Mo in an interstitial position (Mo_i) in Ga3AlP4 [P-43m, no. 215] (an ordered alloy) was studied in r²SCAN, where its nearest-neighbour Mo–Ga distance, charge state +2 equals 2.54 Å, its nearest-neighbour Mo–Ga distance, charge state +1 equals 2.54 Å and its nearest-neighbour Mo–Ga distance, charge state 0 equals 2.50 Å.
atomic H adsorbed on Co/Si-terminated CoSi(100) precovered with 4.3 PF3 per nm² (1.17 nm² cell) was studied in rev-vdW-DF2, where its Bader net charge Q_ads equals -0.16 e, its change in work function due to adsorption equals 0.05 eV and its upper end of the adsorbate's harmonic vibrational spectrum equals 1878 1/cm.
Al(iPr-amd)(CH3) adsorbed on Al/Cu-terminated θ-CuAl2(101) (iPr-amd: N,N'-diisopropylacetamidinate) was studied in rev-vdW-DF2, where its minimum bond length from adsorbed-species aluminum to surface copper equals 2.39 Å, its nearest-neighbor distance from adsorbate Al to surface Al equals 2.94 Å, its minimum bond length from adsorbed-species nitrogen to surface aluminum equals 2.09 Å, its length of the longest Al-C bond within the adsorbed species equals 2.46 Å, its maximum C-C bond length within the adsorbate equals 1.53 Å and its length of the longest Al-N bond within the adsorbed species equals 2.08 Å.
A Ga atom (bonded to 5 O; to 6 O without the defect; 3.77 Å from the defect) at interstitial H (charge +1; as a hydroxyl; nearest metals Ga at 2.3 Å, Ga at 2.3 Å, Ga at 2.5 Å, Ga at 3.3 Å and Ga at 3.3 Å) in amorphous Ga-Zn oxide (Ga:Zn = 5:1) was studied in r²SCAN (remark: such values missed their lab check; a learned potential made the glass), where its ⁷¹Ga QCC (C_Q) equals -14.5 MHz and its electric field gradient asymmetry parameter equals 0.20.
the surface reaction Al(N(CH3)2)2(acac)(ads) → Al(N(CH3)2)(acac)(ads) + N(CH3)2(ads) on Al/Ru-terminated RuAl(110) (acac: acetylacetonate) was studied in r2SCAN+rVV10//rev-vdW-DF2 (remark: this method puts whole depositions too far uphill; the slab's lower magnetic state isn't used), where its reaction energy at infinite separation of the adsorbed species equals 0.22 eV.
Vacancy-mediated Cu diffusion in ZrSi2 [Cmcm, no. 63] (on Si's site, paired with a vacancy of Si, axes c < a < b) was studied in r²SCAN (remark: this method missed its lab check), where its activation energy of diffusion at a fixed vacancy concentration equals 1.47 eV.
interstitial hydrogen near the HfSiO4/Si(001) heterointerface (0.2 Å into the amorphous HfSiO4 from interface 1, the upper (001) face of Si against HfSiO4, bonded to 1 Si at charge +1, bonded to 1 Si at charge -1) was studied in r²SCAN (remark: one site in one model; one charge is only metastable; its rebonding leaves an atom further out short of a bond; not converged with the cell's size; the same calculation in HSE06 missed its lab check), where its energy of the +1/0 charge transition level above the valence-band maximum of silicon equals 1.60 eV.
Interstitial H in MgZn3Se4 [P-43m] (an ordered alloy) was studied in HSE (remark: a lower state may be missing; the host's gap may be too narrow), where its (+/−) defect level above the top of the valence band equals 1.80 eV and its (+/−) defect level below the bottom of the conduction band equals 0.84 eV.
A freestanding 0.69-nm-thick (100)-oriented thin film of Ni [Fm-3m, no. 225] (4 atomic layers) was studied in r2SCAN on rescaled PBEsol geometries, where its Fermi-level DOS per atom equals 1.33 states/(eV atom).
Within rev-vdW-DF2, the reaction Rh(CH2CHCH2)(CO)2* → Rh(CH2CHCH)(CO)2* + H* on Al/Rh-terminated RhAl(110) precovered with 4.0 C2H5 per nm² (1.01 nm² cell) (remark: this method missed its lab check on clean surfaces' barriers; the barrier may be too high, as the path starts above the reactants' lowest state; the layer rearranges into a higher form than its reference, and a lower one may exist) is found to have a saddle-point energy with respect to the gaseous reactant of -0.85 eV and a transition-state destabilization relative to the clean surface, both energies referenced to the gas (positive = less stable) of 1.02 eV.
Within GGA-PBEsol, atomic nitrogen adsorbed on the (100) surface of TiN [Fm-3m, no. 225] (unreconstructed, with the step along [010], on the vicinal (501) surface with terraces 10.5 Å wide, one N per 8.4 Å of step, with N at the step, bonded to 1 N of the terrace, 1 Ti of the terrace and 1 Ti of the step's edge) (remark: not checked against measurements; on a coarse k-mesh; may be a saddle) is found to have a relative energy ΔE with respect to the preferred site at the step of 1.74 eV.
Within HSE06 (partly with r2SCAN force constants) + T-matrix and Boltzmann transport, C in an interstitial position (C_i) in alpha-Al2O3 [R-3c, no. 167] (charge -2, no free-carrier scattering, 1e20 defects/cm³, averaged over directions) (remark: the same calculation in r2SCAN missed its lab check on dopants that give free carriers; the defect's scattering is probably a little low) is found to have a κ_L (300 K, massless defect, IFC perturbation only) of 26.5 W/(m·K).
Within r2SCAN ΔSCF on r2SCAN+rVV10 geometries, a C atom (in a molecule with no bond to the surface; bonded to 3 H and N; one of 3 alike) of intact adsorbed NMe3 on Si(100)(2×1) with 0.5 ML OH and 0.5 ML H paired on each dimer, with OH confined to one side of the row (coverage 0.85 per nm²) (remark: not checked against measurements; the surface is metastable, as it has a lower form) is found to have a core-level C 1s binding-energy shift (relative to C bonded to 3 H and N in gaseous NMe3) of -0.59 eV, an initial-state part of the C 1s shift (relative to C bonded to 3 H and N in gaseous NMe3) of 0.58 eV and a final-state (screening) part of the C 1s shift (relative to C bonded to 3 H and N in gaseous NMe3) of -1.17 eV.
Vacancy-mediated Li diffusion in RhSi [Pnma, no. 62] (on Si's site, paired with a vacancy of Si, axes b < a < c, rich limits set by the pure elements or spontaneous vacancies, ignoring other compounds) was studied in optB86b-vdW on r2SCAN geometries (remark: the same calculation in r2SCAN missed its lab check; diffusion in real samples may be far faster), where its activation energy of diffusion with equilibrium vacancies, Rh-rich equals 2.02 eV and its activation energy of diffusion with equilibrium vacancies, Si-rich equals 3.59 eV.
Within LAK with a full core hole on r2SCAN geometries, an O atom (neighbours Zn at 1.98 Å (which has 4 O), Zn at 1.98 Å (4 O), Zn at 2.01 Å (4 O), Zn at 2.03 Å (4 O); 2.69 Å from the defect) at an O vacancy (charge +2; the missing O was bonded to 1 Ga and 2 Zn; nearest metals Zn at 1.9 Å, Ga at 2.4 Å, Zn at 2.4 Å, Ga at 2.7 Å and Zn at 2.8 Å) in amorphous Ga-Zn oxide (Ga:Zn = 1:1) (1 eV broadening, energy scale calibrated to ZnO's measured peak) (remark: not checked against measurements; a learned potential made the glass) is found to have an O K-edge absorption cross section at the 1st of 3 peaks of 1.17 Mb, an O K-edge absorption cross section at the 2nd of 3 peaks of 0.63 Mb and a maximum cross-section of the 3rd of 3 peaks in the O K-edge absorption spectrum of 0.47 Mb.
Within LAK on r2SCAN geometries, an O atom (bonded to 3 In; 2.64 Å from the defect) at an O vacancy holding one H (charge -1; as H on metal; the missing O was bonded to 3 In and 1 Ga; nearest metals In at 1.9 Å, Ga at 2.1 Å, In at 2.1 Å, In at 2.6 Å and In at 3.3 Å) in amorphous In-Ga oxide (In:Ga = 2:1) (remark: such values missed their lab check; a learned potential made the glass; the structure isn't a minimum in HSE06; it may ionize in a larger cell; metals trap two of the electrons, and in HSE06 such forms are almost never as stable as charge +1) is found to have a nuclear quadrupole coupling constant C_Q of ¹⁷O of 3.94 MHz.
Within binary-encounter-Bethe (BEB) theory on G0W0 levels//ωB97X-D3(BJ), gaseous As2 (name: diarsenic) (remark: not checked against measurements) is found to have an electron ionization (EI) cross-section peak energy of 50 eV.
The etch step H(g) → H (on the site's neighbour Si), with none of the surface's bonds parted (the first reaction of H• near the Si-Si back bond of (*Si)2SiCl2; once the site has reacted with 1 Cl2) on chlorine-passivated Si0.5Ge0.5(100)-2×1 surface with a single Cl bonded to every dimer atom (near the site: one Si that starts bonded to Si at 2.33, Si at 2.35, Si at 2.35 and Ge at 2.41 Å, 1.22 nm² cell) was studied in HSE06-D3(BJ)//r2SCAN+rVV10 (remark: not checked against measurements; includes the strain of a crowded layer; one random arrangement of the alloy), where its initial-state adsorption energy E_ad (negative for binding) equals -0.03 eV and its E(product) − E(separated reactants) equals -0.68 eV.
O interstitial near the o-Hf0.5Zr0.5O2(100)/a-Al2O3 interface (4.7 Å into the orthorhombic Hf0.5Zr0.5O2 from interface 2, bonded to 1 Hf + 2 Zr at charge 0, bonded to 2 Hf + 2 Zr at charge -2) was studied in r²SCAN (remark: one site in one model; a metastable level in HSE06; the defect moves or rebonds away from this site; its depth differs with its charge; the same calculation in HSE06 missed its lab check), where its trap energy above the o-Hf0.5Zr0.5O2 valence band maximum, 0/-1 transition equals 1.84 eV and its trap energy above the o-Hf0.5Zr0.5O2 valence band maximum, -1/-2 transition equals 1.12 eV.
Within CCSD(T)//ωB97X-D3(BJ), gaseous TiF3(NH3) (name: amminetrifluorotitanium) (remark: not checked against measurements; this method's vertical and adiabatic electronic energies are in an impossible order, so at least one is poor) is found to have a VEA of 0.17 eV.
the reaction Ru(C6H6)(chd)* → Ru(C6H6)* + chd* on Ru(10-15) precovered with 5.9 O per nm² (1.69 nm² cell, chd: 1,3-cyclohexadiene) was studied in optB88-vdW//rev-vdW-DF2 (remark: the same calculation in rev-vdW-DF2 missed its lab check on clean surfaces' barriers; the layer rearranges into a higher form than its reference, and a lower one may exist; an adsorbate's ring lies on the surface, and has nearly left its metal; the barrier may be far too high, as the path may not begin at the reactant's lowest pose; the search may have missed a lower arrangement of the layer; no saddle was found on the path), where its maximum energy along the proposed reaction path, relative to the adsorbed reactant equals 0.56 eV.
A Hf atom (bonded to 8 O at 1.99 to 2.40 Å; 3.2 Å from the defect's centre; 2.9 Å into the amorphous HfO2 from the interface) at an O vacancy with added N (charge +4; spin moment 1 μB; 0.3 Å into the amorphous HfO2 from the interface) in a stack of a-HfO2-coated a-InGa3Zn2O8 was studied in r2SCAN ΔSCF on HSE06 geometries (remark: atoms' shifts narrowly missed their lab check; one small model of the interface; the mean of any spin-split line; includes a wider rearrangement of the stack; atoms move off their sites; the frozen core made Hf's shifts 21% too large in test molecules), where its Hf 4f core-electron binding energy shift (ΔCEBE), zeroed at the interior average of the amorphous HfO2 film without the defect equals 0.44 eV.
CHC(O)CCHCO(ads) → CHCC(CH)O(ads) + CO(ads) on Ir(100) was studied in RPBE//rev-vdW-DF2 (remark: not checked against measurements), where its reaction energy at infinite separation of the adsorbed species equals -1.05 eV.
The ligand transfer F* + BCl3 → Cl* + BFCl2, which hands Cl to a top Al atom (originally bonded to 6 F) on sixfold-coordinated site on the α-AlF3 (01-12) surface (1.92 nm² cell) was studied in r2SCAN+rVV10 (remark: not checked against measurements), where its relative energy of the most stable bound configuration found, referenced to the separated reactants equals -1.49 eV and its E(separated products) − E(most strongly bound state found) equals 1.24 eV.
Within r2SCAN+rVV10, one Br atom on suspended 1H-WSe2 monolayer with a closest-spaced top–bottom pair of Se vacancies (where it lands) is found to have a harmonic wavenumber ν̃ of the highest-frequency guest mode (rigid membrane) of 181 1/cm, a 2nd highest harmonic vibrational frequency of the guest (sheet fixed) of 174 1/cm and a fixed-sheet ν̃_harm of the 3rd highest guest mode of 172 1/cm.
SiBr3N(CH3)2* on TiSi2(131) (C54 phase, Si/Ti termination, cell with a < b < c) was studied in optB88-vdW//rev-vdW-DF2 (remark: the same calculation in rev-vdW-DF2 missed its lab check; some starts fell apart, so it may be short-lived), where its E_ads (negative if bound) equals -1.49 eV and its formation energy relative to CH4(g), NH3(g), SiH4(g), HBr(g) and H2(g) equals -2.56 eV.
an intermediate of the gas-phase oxidative addition NbCp(CO)3 + CH4 → NbH(CH3)Cp(CO)3 (singlet, with both the old and the new bonds, off the path) was studied in PBE0-D3(BJ)//ωB97X-D3(BJ) (remark: not checked against measurements), where its enthalpy relative to the separated reactants at 298 K equals -38.5 kJ/mol.
GaEt3 adsorbed on hydroxylated monoclinic HfO2(001), with 7.6 bridging OH per nm² (coverage 0.95 per nm², intact) was studied in r2SCAN+rVV10 (remark: not checked against measurements), where its adsorption energy E_ads (negative = exothermic) equals -1.41 eV.
Within transition-state theory on RPBE with r2SCAN+rVV10's prefactor, a single Pb adatom on the Nb(110) surface (remark: the same calculation in r2SCAN+rVV10 missed its lab check on barriers) is found to have a per-path rate constant for hopping in the lowest-barrier direction at 25 °C of 2.6e+09 s⁻¹, a per-path rate constant for hopping in the lowest-barrier direction at 100 °C of 8.3e+09 s⁻¹ and a per-path rate constant for hopping in the lowest-barrier direction at 250 °C of 3.1e+10 s⁻¹.
Within r2SCAN on HSE06 geometries, a Be substitutional on Ga neighboring a Ti substitutional on Ga (BeGa–TiGa) in monoclinic Ga2O3 (charge +1, spin 1/2, on the Ga site with 4 O at a mean 1.84 Å and the Ga site with 6 O at a mean 2.00 Å, about Cs symmetry) is found to have a total net spin on beryllium atoms of -0.01 electrons, a total net spin on gallium atoms of -0.02 electrons, a total net spin on oxygen atoms of 1.03 electrons and a total net spin on titanium atoms of 0.00 electrons.
An In atom (bonded to 6 O; 2.49 Å from the defect) at interstitial H (charge -1; as a hydroxyl; nearest metals Zn at 2.5 Å, In at 2.5 Å, Zn at 2.5 Å, In at 2.9 Å and Zn at 3.1 Å) in amorphous oxide of In and Zn in the atomic ratio 2:1 was studied in LAK on r2SCAN geometries (remark: such values missed their lab check, which had only other elements; a learned potential made the glass; it may ionize in a larger cell; metals trap two of the electrons, and in HSE06 such forms are almost never as stable as charge +1), where its ¹¹⁵In quadrupolar coupling constant C_Q equals -111 MHz.
A Cd substitutional on In (CdIn) in InAl3P4 [P-43m, no. 215] (an ordered alloy) was studied in HSE (remark: may be too deep; the host's gap may be too narrow; not checked against measurements), where its (0/−) defect level above the top of the valence band equals 0.36 eV and its (0/−) defect level below the bottom of the conduction band equals 2.04 eV.